DFT results

Q: What does LDA give for LiZnSBr [#156]?
A: The lowest optical phonon at the zone centre (negative if imaginary) is 51.62 cm⁻¹.

Q: What does r2SCAN give for ordered Cd0.5Hg0.5S [#26]?
A: The lowest optical phonon at the zone centre (negative if imaginary) is 22.27 cm⁻¹.